DFT results

Within r²SCAN, Ba2B5O9Cl (Pnn2) is found to have a minimum boron–oxygen bond distance d_min of 1.36 Å, a minimum barium–oxygen bond distance d_min of 2.65 Å and a minimum barium–chlorine bond distance d_min of 3.06 Å.